DFT (PBEsol) predicts that CuSn intermetallic in P6/mmm (+2.4% biaxial strain parallel to (0001), zero out-of-plane strain) has a calculated Eg of 0.00 eV.
PBE+U predicts that sodium iron fluoride (Na2FeF5) in C2/c has a unit cell dimension a of 11.66 angstrom, a b-axis length of 5.509 angstrom, a c of 7.558 angstrom and an angle between the a and c axes of the conventional cell of 112.8 degrees.
DFT-LDA predicts that CuGaS2 in P3m1 has a mean carrier speed at the Fermi energy of 2.445 10⁵ m/s.
PET-MAD-S 1.6 (machine-learned potential) gives LiCu4PAs2 in P4/mmm (remark: without LO-TO splitting) a highest Γ-point phonon frequency of 508 cm^-1.